Computed values

Calculations on Au3Ag7 (C2/m, No. 12) with PBEsol yield a B_0 of 136 GPa. With PBEsol, we obtain for Zr2Ti2Au (Cmmm, No. 65) a B_0 of 119 GPa. With SevenNet-0 (machine-learned potential), we obtain for Ru2CuAl4 (R-3m) a B_0 of 152 GPa. With MACE-MPA-0 (machine-learned potential), we obtain for SrMn3O4 (Cmmm) a B_0 of 73 GPa. Calculations on Rh4NiAgAl6 (C2/m, No. 12) with r2SCAN yield a B_0 of 185 GPa. Calculations on Mg3LuAl2N3O3 (C2/m, No. 12) with SevenNet-0 (machine-learned potential) yield a B_0 of 160 GPa. Calculations on TiMnInC (P63mc) with PBEsol yield a B_0 of 150 GPa. With SevenNet-0+D3(BJ) (machine-learned potential), we obtain for Sr2Ca2SbBiO (I4mm) a B_0 of 43 GPa.